Computed values

According to derived from G0W0@HSE06, hexagonal cadmium hydroxide (start: HSE06) has a one-shot GW bandgap correction ΔEg on top of HSE06 of 1.29 eV. According to r²SCAN, monoclinic MgS2O7 (magnesium pyrosulfate) in P2_1 has a V/N of 13.4 Å3/atom. According to PBE, CsBe2F5 in P31m has a net magnetization of 0.00 μB per atom. According to r²SCAN, hexagonal AlMnPt in P6_3/mmc (remark: metallic, and in good metals electrons carry most of the heat) has an average sound velocity vm of 2.54 km/s, a highest acoustic velocity v_max over all propagation directions of 5.23 km/s, a minimum acoustic velocity v_min over all propagation directions of 1.78 km/s, a polycrystalline specific acoustic impedance ρv_L of 48.3 MRayl and a Cahill minimum thermal conductivity κ_min at 300 K of 0.78 W m⁻¹ K⁻¹.